Calculated properties

| Formula | Case | Method | Remark | Relative enthalpy at 298 K (vs. separated reactants) [kJ/mol] |
|---|---|---|---|---|
| an intermediate of the gas-phase ligand exchange Rh(CH2CHCH2)3 + Al(N(CH3)2)3 → Rh(CH2CHCH2)2(N(CH3)2) + Al(CH2CHCH2)(N(CH3)2)2 | singlet, with both the old and the new bonds | PW6B95-D3(BJ)//ωB97X-D3(BJ) | not checked against measurements | -38.9 |
| the reactant complex of the gas-phase addition Mo((CH3)3CN)2(N(CH3)2)2 + CH3OH → Mo((CH3)3CNH)((CH3)3CN)(N(CH3)2)2(CH3O) | singlet | ωB97M-V//ωB97X-D3(BJ) | not checked against measurements | -28.8 |
| post-reaction adduct of the vapor-phase protonolysis Co(CH₂CHCH₂)(CO)₃ + (CH₃)₃CNH₂ → Co((CH₃)₃CNH)(CO)₃ + CH₃CHCH₂ | S = 0 | r2SCAN-D4//ωB97X-D3(BJ) (ωB97X-V for some structures) | not checked against measurements | 58.1 |
| product complex of the gas-phase protolysis Rh(acac)(cod) + (CH3)3CNH2 → Rh((CH3)3CNH)(cod) + Hacac | singlet; Hacac: acetylacetone (enol), acac: acetylacetonate, cod: 1,5-cyclooctadiene | r2SCAN-D4//ωB97X-D3(BJ) | not checked against measurements | 99.2 |
| reactant complex of the gas-phase ligand exchange CuI + Al(N(CH3)2)3 → Cu(N(CH3)2) + Al(N(CH3)2)2I | S = 0 | r2SCAN-D4//ωB97X-D3(BJ) | not checked against measurements | -182.1 |
| reactant complex of the gas-phase abstraction Ti(CH3)2Cp2 + O → Ti(CH2)(CH3)Cp2 + OH | triplet spin state | PW6B95-D3(BJ)//ωB97X-D3(BJ) | not checked against measurements | -11.5 |
| the product complex of the gas-phase abstraction Si(CH3)3(N(CH3)2) + F → Si(CH3)3(N(CH2)(CH3)) + HF | doublet | PW6B95-D3(BJ)//ωB97X-D3(BJ) | not checked against measurements | -224.2 |
| the reactant complex of the gas-phase protolysis MoO2(acac)2 + CH3OH → MoO2(CH3O)(acac) + Hacac | singlet; Hacac: acetylacetone (enol), acac: acetylacetonate | PW6B95-D3(BJ)//ωB97X-D3(BJ) | not checked against measurements | -33.0 |
| exit-channel complex of the gas-phase Hf(CH₃)F₃ + Al(CH₃)₃ → Hf(CH₃)₂F₂ + Al(CH₃)₂F ligand exchange | S = 0 | PBE0-D3(BJ)//ωB97X-D3(BJ) | not checked against measurements | -116.3 |
| pre-reactive complex for the protonolysis reaction RhCl(CO)₂ + CH₃CH₂OH → Rh(CH₃CH₂O)(CO)₂ + HCl in the gas phase | S = 0 | r2SCAN-D4//ωB97X-D3(BJ) | not checked against measurements | -126.0 |
| product complex of the gas-phase ligand exchange Pt(CH3)2(cod) + BCl3 → Pt(CH3)(cod)Cl + BCl2CH3 | singlet; cod: 1,5-cyclooctadiene | PBE0-D3(BJ)//ωB97X-D3(BJ) | not checked against measurements | -88.9 |
| reactant complex of the gas-phase ligand exchange TaH3Cp2 + AlH3 → TaH4Cp + AlH2Cp | S = 0 | PBE0-D3(BJ)//ωB97X-D3(BJ) | not checked against measurements | -96.9 |
| reactant complex of the gas-phase oxidative addition Ru(Me-amd)2(CO) + CH3CH2I → Ru(Me-amd)2(C2H5)I(CO) | singlet; Me-amd: N,N'-dimethylacetamidinate | ωB97M-V//ωB97X-D3(BJ) | not checked against measurements | -71.7 |
| product complex of the gas-phase ligand exchange Rh(Me-amd)(CO)2 + GeH4 → RhH(CO)2 + GeH3N(C(CH3)(NCH3))(CH3) | singlet; Me-amd: N,N'-dimethylacetamidinate | r2SCAN-D4//ωB97X-D3(BJ) | not checked against measurements | -2.8 |
| reactant complex (RC) for the abstraction Ti(CH₃)Cl₃(g) + Cl(g) → Ti(CH₂)Cl₃(g) + HCl(g) | spin multiplicity 2 | r2SCAN-D4//ωB97X-D3(BJ) | not checked against measurements | -59.7 |
| prereaction complex for the ligand exchange Al(CH₃)₂Cl(g) + TiCl₄(g) → Al(CH₃)Cl₂(g) + Ti(CH₃)Cl₃(g) | S = 0 | ωB97M-V//ωB97X-D3(BJ) | not checked against measurements | -47.4 |
| prereaction complex for the ligand exchange Hf(CH₃)₃I(g) + Al(CH₃)₃(g) → Hf(CH₃)₄(g) + Al(CH₃)₂I(g) | S = 0 | ωB97M-V//ωB97X-D3(BJ) | not checked against measurements | -71.2 |
| reactant complex of the gas-phase protolysis MnCp2 + CH3CH2OH → Mn(CH3CH2O)Cp + CpH | sextet | PW6B95-D3(BJ)//ωB97X-D3(BJ) | not checked against measurements; a ground state's spin is unsure | -31.6 |
| reactant complex of the gas-phase ligand exchange Ir(EtCp)(CO)2 + AlH3 → IrH(CO)2 + AlH2(EtCp) | S = 0 | ωB97M-V//ωB97X-D3(BJ) | not checked against measurements | -87.1 |
| intermediate complex on the reactant side of the transition state for the gas-phase insertion ReCl₅ + SiF₂ → Re(SiClF₂)Cl₄ | triplet spin state | r2SCAN-D4//ωB97X-D3(BJ) | not checked against measurements; strong spin-orbit coupling is left out | -23.6 |
| Ru(CH₂CHCH₂)₂···CH₃OH precursor complex on the gas-phase oxidative-addition pathway to RuH(CH₂CHCH₂)₂(CH₃O) | S = 0 | PW6B95-D3(BJ)//ωB97X-D3(BJ) | not checked against measurements | -59.3 |
| prereaction complex for the ligand exchange GaH(CH₃)₂(g) + BH₃(g) → GaH₂(CH₃)(g) + BH₂CH₃(g) | S = 0 | PW6B95-D3(BJ)//ωB97X-D3(BJ) | not checked against measurements | -155.1 |
| pre-reactive complex for the protonolysis reaction WOCl₄ + CH₃CH₂OH → WO(CH₃CH₂O)Cl₃ + HCl in the gas phase | S = 0 | PBE0-D3(BJ)//ωB97X-D3(BJ) | not checked against measurements | -70.8 |
| exit-channel complex of the gas-phase SnCl₄ + Ga(CH₃)₃ → Sn(CH₃)Cl₃ + Ga(CH₃)₂Cl ligand exchange | S = 0 | r2SCAN-D4//ωB97X-D3(BJ) | not checked against measurements | -129.1 |